Simulation summary

Calculations on YPt2Zn3 [Imm2] with DFT (PBEsol) yield an isotropic aggregate VP of 4.326 km s⁻¹, a shear sound speed (polycrystalline) of 2.169 km s⁻¹ and a Debye temperature derived from elastic moduli of 285.1 K.